| Formula | System | Functional | Remark | Result |
|---|---|---|---|---|
| OSiO* → SiO* + O* on the Si-terminated tetragonal WSi₂(112) surface | - | rev-vdW-DF2 | the surface itself rearranges | TS O···Si distance (bond cleavage) 2.85 Å; modulus of the imaginary harmonic frequency of the transition structure on a rigid slab 28 1/cm; Bader charge on the adsorbate in the transition state (net) -2.30 e; ΔZPE‡ (forward) -0.04 eV |
| the reaction SiOC(CF3)(CHC(CF3)(O))* → hfac* + Si* on Ir(111) | hfac: hexafluoroacetylacetonate | rev-vdW-DF2 | - | TS O···Si distance (bond cleavage) 2.43 Å; modulus of the imaginary harmonic frequency of the transition structure on a rigid slab 143 1/cm; Bader charge on the adsorbate in the transition state (net) 0.07 e; ΔZPE‡ (forward) -0.02 eV |
| on Ru(101̄1), the step SiH₂OC(CH₃)(CHC(CH₃)(O))(a) → acac(a) + SiH₂(a) | acac: acetylacetonate | rev-vdW-DF2 | the barrier may be too low, as DFT didn't follow the whole path; a reactant or product has no intact minimum | TS O···Si distance (bond cleavage) 2.28 Å; modulus of the imaginary harmonic frequency of the transition structure on a rigid slab 31 1/cm; Bader charge on the adsorbate in the transition state (net) -0.64 e |
| dissociation of SiHOC(CH₃)(CHC(CH₃)(O))* into acac* and SiH* on Si-terminated IrSi(011) (b < a < c setting) | acac: acetylacetonate | rev-vdW-DF2 | a much lower path may exist | TS O···Si distance (bond cleavage) 2.53 Å; modulus of the imaginary harmonic frequency of the transition structure on a rigid slab 13 1/cm; Bader charge on the adsorbate in the transition state (net) -0.02 e; ΔZPE‡ (forward) -0.08 eV |
| surface reaction SiCl₂OC(CH₃)(CHC(CH₃)(O))(ads) → acac(ads) + SiCl₂(ads) on CoSi₂(111) with Si termination | acac: acetylacetonate | rev-vdW-DF2 | - | TS O···Si distance (bond cleavage) 2.36 Å; modulus of the imaginary harmonic frequency of the transition structure on a rigid slab 120 1/cm; Bader charge on the adsorbate in the transition state (net) -0.86 e; ΔZPE‡ (forward) -0.04 eV |
| OSiO(ads) → SiO(ads) + O(ads) on NiSi(111) with mixed Ni/Si termination | - | rev-vdW-DF2 | the barrier may be too low, as DFT didn't follow the whole path | TS O···Si distance (bond cleavage) 2.54 Å; modulus of the imaginary harmonic frequency of the transition structure on a rigid slab 48 1/cm; Bader charge on the adsorbate in the transition state (net) -2.07 e; ΔZPE‡ (forward) -0.02 eV |
| the reaction SiCl2OCH(CH2N(CH3)2)(CH3)* → dmap* + SiCl2* on Si-terminated NiSi2(111) | dmap: 1-dimethylamino-2-propoxide | rev-vdW-DF2 | - | TS O···Si distance (bond cleavage) 2.23 Å; modulus of the imaginary harmonic frequency of the transition structure on a rigid slab 38 1/cm; Bader charge on the adsorbate in the transition state (net) -0.67 e; ΔZPE‡ (forward) -0.03 eV |
| the reaction Si(CH3)3(OC(CH3)(CHC(CH3)(O)))* → acac* + Si(CH3)3* on Mo(110) | acac: acetylacetonate | rev-vdW-DF2 | it probably has a faster way to split | TS O···Si distance (bond cleavage) 1.90 Å; modulus of the imaginary harmonic frequency of the transition structure on a rigid slab 113 1/cm; Bader charge on the adsorbate in the transition state (net) -1.49 e; ΔZPE‡ (forward) -0.02 eV |
| reaction cyclo[C(CF3)CHC(CF3)OSiO]* → SiOC(CF3)(CHC(CF3)(O))* on Rh(211) | - | rev-vdW-DF2 | - | TS O···Si distance (bond cleavage) 2.32 Å; modulus of the imaginary harmonic frequency of the transition structure on a rigid slab 64 1/cm; Bader charge on the adsorbate in the transition state (net) 0.08 e; ΔZPE‡ (forward) -0.02 eV |
| surface reaction SiCl₂OCH₃_ads → CH₃O_ads + SiCl₂_ads on NbSi₂(101̄2), Si termination | - | rev-vdW-DF2 | - | TS O···Si distance (bond cleavage) 3.42 Å; modulus of the imaginary harmonic frequency of the transition structure on a rigid slab 89 1/cm; Bader charge on the adsorbate in the transition state (net) -1.00 e; ΔZPE‡ (forward) -0.03 eV |
| SiIOC(CH₃)(CHC(CH₃)(O))(a) fragmentation to acac(a) + SiI(a) on (110)-oriented CsCl-type RuSi with Ru and Si in the terminating layer | acac: acetylacetonate | rev-vdW-DF2 | - | TS O···Si distance (bond cleavage) 2.83 Å; modulus of the imaginary harmonic frequency of the transition structure on a rigid slab 37 1/cm; Bader charge on the adsorbate in the transition state (net) -1.05 e; ΔZPE‡ (forward) -0.02 eV |
| cleavage of surface-bound SiO into adsorbed O and Si atoms on the Al-terminated (110) facet of γ-TiAl | - | rev-vdW-DF2 | the saddle has no imaginary mode on a rigid slab | TS O···Si distance (bond cleavage) 1.99 Å; Bader charge on the adsorbate in the transition state (net) -2.34 e; ΔZPE‡ (forward) -0.02 eV |
| SiH₃OC(CH₃)(CHC(CH₃)(O))(ads) → acac(ads) + SiH₃(ads) on CoSi(100) (Co/Si-terminated) | acac: acetylacetonate | rev-vdW-DF2 | it probably has a faster way to split | TS O···Si distance (bond cleavage) 2.44 Å; modulus of the imaginary harmonic frequency of the transition structure on a rigid slab 177 1/cm; Bader charge on the adsorbate in the transition state (net) -1.28 e; ΔZPE‡ (forward) -0.04 eV |
| OSiO* → SiO* + O* step on the Si-terminated RhSi(011) slab (MnP prototype, axes b < a < c) | - | rev-vdW-DF2 | - | TS O···Si distance (bond cleavage) 4.26 Å; modulus of the imaginary harmonic frequency of the transition structure on a rigid slab 76 1/cm; Bader charge on the adsorbate in the transition state (net) -1.63 e; ΔZPE‡ (forward) -0.04 eV |
| decomposition of adsorbed SiH₂OCH(CH₂N(CH₃)₂)(CH₃) to adsorbed 1-dimethylamino-2-propoxide and adsorbed SiH₂ on Cu(111) | dmap: 1-dimethylamino-2-propoxide | rev-vdW-DF2 | - | TS O···Si distance (bond cleavage) 2.57 Å; modulus of the imaginary harmonic frequency of the transition structure on a rigid slab 132 1/cm; Bader charge on the adsorbate in the transition state (net) -0.38 e; ΔZPE‡ (forward) -0.04 eV |
| reaction SiOCH3* → CH3O* + Si* on Si-terminated HfSi(210) (axes b < c < a) | - | rev-vdW-DF2 | - | TS O···Si distance (bond cleavage) 2.55 Å; modulus of the imaginary harmonic frequency of the transition structure on a rigid slab 118 1/cm; Bader charge on the adsorbate in the transition state (net) -0.66 e; ΔZPE‡ (forward) -0.03 eV |